crystal, space group, system, functional, remark, conduction band minimum below the vacuum level [eV]
AuLaSe2 (001) surface, Pbcm, "outermost layer a half-occupied layer of AuSe, subsurface LaSe, from the bulk band edges", HSE06, -, 4.25
rock-salt MgS, Fm-3m, "(210) surface, ending in half a plane of MgS over MgS, from the bulk band edges", r2SCAN, -, 2.27
pyrite-type O2Zn (100) surface, -, "outermost layer O, subsurface Zn, from the bulk band edges", r2SCAN, -, 2.74
L21 Ru2SnTi (111) surface, -, "outermost layer a half-occupied layer of Ti, subsurface Ru, from the bulk band edges", r2SCAN, -, 2.76
MnO24P6Ti4 (0001) surface, R-3, "outermost layer Ti, subsurface 3 O, from the bulk band edges", HSE06, -, 4.96
BBiS4Sn (001) surface, P21, "outermost layer Bi, subsurface S, from the bulk band edges", HSE06, -, 3.15
2H delafossite AgAlO2 (21-30) surface, -, "outermost layer AgO2, subsurface 2 Al, from the bulk band edges", r2SCAN, -, 3.48
Al5C3N (0001) surface, P63/mmc, "outermost layer AlN, subsurface Al, from the bulk band edges", HSE06, -, 2.85
B12ClCs3H12 (01-12) surface, R-3m, "outermost layer a half-occupied layer of Cs2H4, subsurface H, from the bulk band edges", HSE06, -, 0.04
CoO6Sr2Ta (111) surface, Fm-3m, "outermost layer a half-occupied layer of Co, subsurface SrO3, from the bulk band edges", r2SCAN+U, -, 2.58
CaO6Si2Zn clinopyroxene (110) surface, -, "outermost layer O (out of SiO2), subsurface SiO (out of SiO2) and O, from the bulk band edges", r2SCAN, -, 3.19
BiGaPd2Zr2 (101) surface, I-42d, "outermost layer a half-occupied layer of Pd, subsurface ZrBi, Pd and ZrGa, from the bulk band edges", HSE06, -, 3.55
Ag2InGaS4, I-4, "(102) surface, ending in Ag2InGaS3 over S, from the bulk band edges", HSE06, -, 4.66
Ag2SeSnTe2 (110) surface, Cmc21, "outermost layer SnTeSe, subsurface Ag, from the bulk band edges", r2SCAN+rVV10, -, 5.04
Ba4Bi2O, I4/mmm, "(001) surface, ending in Ba over Bi, from the bulk band edges", r2SCAN+rVV10, -, 2.73
AgF5Si (010) surface, C2/c, "outermost layer 2 F, subsurface Ag, from the bulk band edges", r2SCAN, -, 3.61
O5TaV (100) surface, P21/c, "outermost layer O, subsurface V and 2 O, from the bulk band edges", HSE06, -, 5.94
Cu2Na2S4Zr (20-1) surface, C2/m, "outermost layer Cu, subsurface Na, from the bulk band edges", r2SCAN, -, 3.88
Ba3CoO9Ru2 (110) surface, Cmcm, "outermost layer a half-occupied layer of Ba2Co2, subsurface O, from the bulk band edges", r2SCAN+U, -, 2.83
Cu2O2S2Sr2Zn (103) surface, I4/mmm, "outermost layer a half-occupied layer of ZnO, subsurface Sr, from the bulk band edges", r2SCAN, -, 1.98
O8SrV3 (001) surface, C2/m, "outermost layer a half-occupied layer of Sr, subsurface O, from the bulk band edges", r2SCAN+U, -, 3.58
F5MnV (001) surface, C2/c, "outermost layer a half-occupied layer of MnF, subsurface F, from the bulk band edges", HSE06, -, 3.94
CaCrTeO6, P-31c, "(0001) surface, ending in half a plane of Ca over 3 O, from the bulk band edges", HSE06, -, 3.17
SrNdCuS3, Pnma, "(100) surface, ending in S over Nd and S, from the bulk band edges", r2SCAN, 4f levels left out, 3.75
cryolite-type F6Na3V (010) surface, -, "outermost layer F, subsurface F, from the bulk band edges", r2SCAN+U, -, 3.92
PtSnTe (110) surface, P213, "outermost layer 2 Te, subsurface Pt2SnTe, from the bulk band edges", r2SCAN, -, 5.11
BaB2S4, R-3c, "(10-14) surface, ending in S over Ba, from the bulk band edges", HSE06, -, 2.82
ScInS2, P63/mmc, "(0001) surface, ending in half a plane of In over S, from the bulk band edges", r2SCAN, -, 3.53
columbite-type NiV2O6, Pbcn, "(010) surface, ending in 2 O over 4 O, from the bulk band edges", r2SCAN+U, -, 6.08
Bi2GaNiO6 (0001) surface, R3, "outermost layer Ga, subsurface 3 O, from the bulk band edges", HSE06, -, 4.66
Mg2Si, Fm-3m, "(111) surface, ending in Mg over Si, from the bulk band edges", HSE06, -, 2.79
Ba4C4F2MgN8 (001) surface, P21/c, "outermost layer BaN2, subsurface C, from the bulk band edges", r2SCAN, -, 0.25